DFT results

## YNi₄Sb₂ (#136)
r2SCAN results
electronic density of states near the Fermi level (within about 0.4 eV): 0.757 states/eV per atom

## Ti7Rh (Immm), (100) surface, 4.6 Å film
vdW-DF3-opt2 results
WF: 3.84 eV

## Pt₇Pd₂ (0001) surface (#162), slab thickness = 13.5 Å
PBEsol results
γ_surf: 1.77 J/m^2

## Sc₈As₃PTe₃ (#166), neutral V_{Sc} (5-fold site), supercell size: 30 atoms
HSE12s results
remark: doubtful: the average over energy may be far from the value at the Fermi level itself, and can even change the other way
electronic density of states near the Fermi level (within about 0.4 eV): 0.441 states/eV per atom